We ran r2SCAN meta-GGA on the substitutional-interstitial W-H pair (W on the Cu site) in copper (space group Fm3̄m, cubic) (cell with 108 lattice sites, defect–defect distance 1.88 Å, 4 bridging host atoms, H 5-fold coordinated to Cu) (remark: not checked against measurements) and found that its Eb (positive if bound) is 0.142 eV.